r2SCAN+rVV10 run on C34H24Cl2O6 (P-1) finished: E(VB) − E(VB−1) = 0.02 eV
r2SCAN run on Pt2Ga (Pnma) finished: Pt 5d projected DOS at the Fermi level (states/eV per Pt atom) = 0.35, Ga 4s projected DOS at the Fermi level (states/eV per Ga atom) = 0.059, Ga 4p projected DOS at the Fermi level (states/eV per Ga atom) = 0.23
r2SCAN run on La3CuAu2 (Cmmm) finished: density of states at the Fermi level = 0.75 per eV per atom
HSE06 run on Cs2CrI4 (I4/mmm) finished: largest absolute integrated magnetization in any Cr atomic sphere = 3.75 Bohr magnetons
r2SCAN+rVV10 run on LiBiO2 (P4/nmm) finished: valence-band hole effective mass within the ab plane = 0.26 m0
r2SCAN+rVV10 run on TlAg3HfTe4 (P-43m) finished: electron density-of-states effective mass = 1.4 m0, effective density of states at the conduction band edge at 300 K = 4.2e+19 per cm³, CB1–CB2 separation = 0.46 eV, mh* = 0.70 m0, hole density-of-states effective mass = 2.1 m0, effective valence band density of states (300 K) = 7.8e+19 per cm³
r2SCAN run on CaAu2Ga5 (C2/m) finished: N(EF) with SOC = 0.33 per eV per atom
r2SCAN run on La4Sn2Si (C2/m) finished: N(EF) with SOC = 0.49 per eV per atom
r2SCAN+rVV10 run on stannic bromide (SnBr4) (P21/c) finished: E(VB) − E(VB−1) = 0.00 eV
r2SCAN run on ZrBe5 (P6/mmm) finished: plasma frequency = 3.58 eV, root-mean-square Fermi velocity = 4.27 ×10⁵ m/s, ρλ = 19.6 ×10⁻¹⁶ Ω m², lowest plasma frequency ωp = 3.50 eV, highest plasma frequency ωp in any direction = 3.62 eV, product of bulk resistivity and mean free path (ρ0λ) along the optimal axis = 19.0 ×10⁻¹⁶ Ω m²
r2SCAN run on Ba3Mg3In8 (Immm) finished: ρλ along the worst axis = 46.5 ×10⁻¹⁶ Ω m²
r2SCAN run on Pb2(C2O4)Cl2 (C2/m) finished: electron effective mass along [010] = 1.6 m0, electron effective mass me* along the a direction = 4.4 m0
r2SCAN run on La8RhAl2 (Immm) finished: spectral width of the hyperbolic regime = 0.00 eV, average interband ε₂ between 800 and 2500 nm = 51
r2SCAN run on CsHgCdF6 (C2/m) finished: electron density-of-states effective mass = 13 m0, effective density of states at the conduction band edge at 300 K = 1.2e+21 per cm³, separation between the lowest conduction band and the next one of the same spin = 0.00 eV, mh* = 6.2 m0, hole density-of-states effective mass = 6.1 m0, effective valence band density of states (300 K) = 3.7e+20 per cm³
r2SCAN run on Sc2HfGe2 (P4/mbm) finished: Sc 3d projected DOS at the Fermi level (states/eV per Sc atom) = 0.77, Hf 5d projected DOS at the Fermi level (states/eV per Hf atom) = 1.65, Ge 4s projected DOS at the Fermi level (states/eV per Ge atom) = 0.015, Ge 4p projected DOS at the Fermi level (states/eV per Ge atom) = 0.29
r2SCAN run on CuCr4S8 (F-43m) finished: volume per atom = 17.6 A^3/atom